Simulation summary

NbCo₇ in Fm3̄m, No. 225, neutral Co vacancy (VCo) (next to 12 Co), 32-atom cell by DFT (r2SCAN) → electronic density of states near the Fermi level (within about 0.4 eV) 0.741 states/eV per atom, spin polarisation near the Fermi level -63.93 %, total spin magnetic moment of the cell 37.15 μB, maximum local spin moment 2.071 μB
B11 TiAu, Ag atom occupying an Au lattice site (AgAu), 6.25% Ag by r2SCAN+SOC → electronic density of states near the Fermi level (within about 0.4 eV) 0.536 states/eV per atom